Q: What does r2SCAN-D4//ωB97X-D3(BJ) give for gaseous GaMe2(nBu) (name: butyldimethylgallium) (remark: not checked against measurements)?
A: The adiabatic ionization energy is 7.70 eV.

Task: estimate the harmonic transition-state theory on optB88-vdW//rev-vdW-DF2 result for cleavage of acac* into CH$_{3}$CCHC(CH$_{3}$)O* and O* on Al/Sc-terminated Al$_{3}$Sc(111) (acac: acetylacetonate) (remark: the same calculation in rev-vdW-DF2 missed its lab check on barriers).
Answer: log10 of the forward rate constant in s⁻¹ (200 °C) 10.0, log10 of the forward rate constant in s⁻¹ (300 °C) 10.4, log10 of the forward rate constant in s⁻¹ (400 °C) 10.7 and log10 of the backward rate constant in s⁻¹ (300 °C, per site at unit coverages) -4.5

Q: What does PBEsol give for the band of the rock of CH3 bonded to Si (mixed with the antisymmetric Si-C stretch of CH3 bonded to Si; the 2nd highest in wavenumber of 3 such; 2 modes per cell) at the reacting site after the step O-H* + SiMe3(NMe2) → O-SiMe3* + HNMe2 on 4H-SiC(0001), with one OH on each top Si atom (1.0 nm² cell) (remark: an idealized termination; the product may have lower forms)?
A: The harmonic wavenumber (intensity-weighted mean) is 737 cm-1.

Task: estimate the ωB97M-V//r2SCAN+rVV10 result for the reaction Ni* + 2 Cl* + 2 iPrOH(g) → Ni vacancy + Ni(OiPr)2(g) + 2 HCl(g) at a top Ni atom (originally bonded to 5 Cl) on (10$\bar{1}$4) surface of NiCl$_{2}$ (1.44 nm² supercell) (remark: r2SCAN+rVV10 missed its lab check on which materials etch).
Answer: overall reaction energy per atom removed 4.98 eV

Q: What does ωB97M-V//r2SCAN+rVV10 with a CCSD(T) cluster correction give for the etch step (*Si)SiF3 + HF(g) + H2O(g) → *SiH + H2O(g) + SiF4(g) (HF breaking the last Si-Si back bond, with H2O as the proton's relay; once the site has reacted with 2 HF) on Si$_{0.5}$Ge$_{0.5}$(100) 2×1 with a single H bonded to each dimer atom (Si centre initially coordinated by F at 1.58, 1.59 and 1.59 Å and by Si at 2.33 Å, 1.22 nm² supercell) (remark: not checked against measurements; one random arrangement of the alloy)?
A: The co-adsorption energy of both molecules before reaction (negative if bound) is -0.70 eV, the reaction energy (from the separated reactants to the separated products) is -1.58 eV, the reaction energy (from the separated reactants to the adsorbed products, before desorption) is -2.08 eV and the desorption energy of both gaseous products is 0.50 eV.

Task: estimate the transition-state theory on r2SCAN+rVV10 result for HfCl4 adsorbed on a full inhibitor layer of aniline (bound by aniline + OH* → C6H6N* + H2O; 4.5 per nm²) on amorphous Al$_{2}$O$_{3}$ with 7.2 OH/nm² (supercell area 1.11 nm², p$_{gas}$ = 10 Pa) (remark: not checked against measurements; one patch of a glass that a learned potential made; the slab has a lower form; with estimated vibrations).
Answer: log10 of the equilibrium fractional coverage by the intact molecule, ignoring reactions (250 °C) -10.3

Q: What does harmonic transition-state theory on optB88-vdW//rev-vdW-DF2 give for the reaction CH2OH* → CH2* + OH* on Ru(10-11) (remark: the same calculation in rev-vdW-DF2 missed its lab check on barriers)?
A: The log10 of the forward rate constant in s⁻¹ (200 °C) is 9.0, the log10 of the forward rate constant in s⁻¹ (300 °C) is 9.7, the log10 of the forward rate constant in s⁻¹ (400 °C) is 10.2 and the log10 of the backward rate constant in s⁻¹ (300 °C, per site at unit coverages) is -1.3.

Task: estimate the PBEsol result for the band of the antisymmetric Si-Cl stretch of Cl bonded to Si (mixed with the skeletal bend at Si bonded to C, two Cl and O; one mode per cell) at the reacting site after the step O-H* + Si(nPr)Cl3 → O-Si(nPr)Cl2* + HCl on amorphous SiO$_{2}$ with 4.1 OH/nm² (1.5 nm² surface cell) (remark: not checked against measurements; one small patch, and a learned potential made the glass; the product may have lower forms).
Answer: infrared intensity (per cell, field normal to the surface) 42 km/mol

Task: estimate the r2SCAN ΔSCF on r2SCAN+rVV10 geometries result for a surface N atom (bonded to H and Si, and to O of the adsorbate; 0.5 Å below the adsorbate-free surface's top heavy atom) beside reacted O2 (split into O (on N) and O (on Si)) on amorphous Si$_{3}$N$_{4}$ (NH$_{2}$: 4.3 nm⁻², NH: 4.3 nm⁻²) (areal coverage of 0.86 per square nanometer) (remark: its lab check passed, but had no case like this; one small patch, and a learned potential made the glass; the surface is metastable, as it has a lower form; other products may be lower).
Answer: initial-state part of the N 1s shift (relative to the substrate's own line) 2.20 eV

Task: estimate the r2SCAN on r2SCAN+rVV10 geometries result for a surface O atom (bonded to 3 Hf, and to Hf of the adsorbate; 1.2 Å below the adsorbate-free surface's top heavy atom) beside the adsorbed product of the step (O)2Hf(NMe2)2* + H2O → (O)2Hf(NMe2)(OH)* + HNMe2 (earlier: Hf(NMe2)4 binds at O-H and loses NMe2 as HNMe2, then the grafted group loses NMe2 as HNMe2 to another O-H) on ($\bar{1}$11)-oriented monoclinic HfO$_{2}$ after surface hydroxylation (2.3 × 10¹⁴ terminal and 2.3 × 10¹⁴ bridging OH groups/cm²) (areal coverage of 0.76 per square nanometer) (remark: the product may have lower forms).
Answer: Bader charge of O (ground state) -1.37 e and Bader charge of O (with the core hole, counting its charge) -0.83 e

Q: What does scalar-relativistic r2SCAN give for the isolated neutral Co–La diatomic system (lowest-lying state found, central collision (b = 0), energy in the centre-of-mass frame) (remark: not checked against measurements; r2SCAN's free Co atom has a configuration that isn't the lowest in CCSD(T); r2SCAN's free La atom has a configuration that isn't the lowest in CCSD(T))?
A: The distance of closest approach (at 1 eV) is 1.588 Å, the distance of closest approach (at 3 eV) is 1.539 Å, the distance of closest approach (at 10 eV) is 1.428 Å, the distance of closest approach (at 30 eV) is 1.267 Å and the distance of closest approach (at 100 eV) is 1.052 Å.

Task: estimate the RPBE//rev-vdW-DF2 result for the transfer of one N(CH$_{3}$)$_{2}$ ligand from adsorbed Mo(N(CH$_{3}$)$_{2}$)2 to the Mo(110) surface (leaving adsorbed Mo(N(CH$_{3}$)$_{2}$)).
Answer: activation barrier from the adsorbed reactant 1.04 eV

Q: What does HSE06 on r2SCAN+rVV10 geometries give for the Mo_Nb defect at the (11$\bar{2}$0) 180° domain wall in R3c LiNbO$_{3}$ (Y-type domain wall, defect charge +1, position (0, 0, 0) referred to the paraelectric parent's rhombohedral cell, one defect per 82 Å² in the wall plane) (remark: not checked against measurements)?
A: The barrier for the same area of wall without the defect is 0.219 eV.

Q: What does r2SCAN+rVV10 give for vacancy-compensated Mg-doped Hf$_{0.5}$Zr$_{0.5}$O$_{2}$ (monoclinic, P21/c) with 3.12% Mg on cation sites and 1.56% vacancies on O sites (on a (111) polar-phase template at +2% epitaxial strain, in its own energetically favored orientation, one Zr$_{16}$Hf$_{15}$MgO$_{63}$ quasirandom configuration) (remark: not checked against measurements)?
A: The mean static permittivity (at fixed strain) is 19.5, the static permittivity normal to the film (at fixed strain, with its long axis at about 55° to the film's normal, its twofold axis at about 55° to the film's normal and the normal within its obtuse angle) is 20.5, the mean optical permittivity is 4.81, the lowest principal static permittivity (at fixed strain) is 16.6, the middle principal static permittivity (at fixed strain) is 20.5 and the highest principal static permittivity (at fixed strain) is 21.3.

Q: What does HSE06 ΔSCF give for an O atom (bonded to 2 Si at 1.61 to 1.64 Å with an angle of 140°; 3.5 Å from the defect's centre; 0.8 Å into the amorphous SiO2 from the Si/SiO2 interface at the channel's lower face) at a Si dangling bond (backed by three Si) (charge 0; spin moment 1 μB; 0.7 Å into the Si from the Si/SiO2 interface at the channel's lower face) in a stack of HfO2/SiO2 on Si(001) (remark: atoms' shifts narrowly missed their lab check; one small model of the interface; the mean of any spin-split line)?
A: The core-level O 1s binding-energy shift (relative to the mean line inside the amorphous SiO2 on the channel's upper face without the defect) is -0.78 eV.

Task: estimate the RPBE on rescaled rev-vdW-DF2 geometries result for Cu(111) with one top-layer Cu atom replaced by Mn (remark: the same calculation in rev-vdW-DF2 missed its lab check on pure metals).
Answer: substitution energy (Mn taken from a free Mn atom, Cu returned to solid Cu) -2.91 eV and segregation energy (from the like site 4.1 Å deep, negative if this site is favored) 0.05 eV